At the GGA-PBEsol level, HfMnFe$_{6}$Al$_{4}$ in C2/m shows a bulk modulus of 193 GPa.

At the GGA-PBEsol level, PtPd5 in P-6m2 shows a bulk modulus of 216 GPa.

According to HSE12, Lu3AgO6 in P-1 has a bulk modulus of 164 GPa.

At the PET-OMAD-S+D3(BJ) (machine-learned potential) level, HgZn$_{3}$S$_{3}$Te in P3m1 shows a bulk modulus of 67 GPa.